Calculated properties

PbHfO3 [Pbam] | HSE06 | optical dielectric constant 5.14 | min ω$_{opt}$(Γ) 27 1/cm | maximum zone-center phonon frequency with LO-TO splitting 805 1/cm
BaHfN$_2$ [No. 129] | r2SCAN | optical dielectric constant 6.49 | min ω$_{opt}$(Γ) 71 1/cm | maximum zone-center phonon frequency with LO-TO splitting 748 1/cm
Sr2La2O5 [Cmcm] | r2SCAN | optical dielectric constant 3.86 | min ω$_{opt}$(Γ) -6 1/cm | maximum zone-center phonon frequency with LO-TO splitting 514 1/cm
Tb(SeO3)F [P21/m] | HSE06 | optical dielectric constant 2.69 | min ω$_{opt}$(Γ) 46 1/cm | maximum zone-center phonon frequency with LO-TO splitting 932 1/cm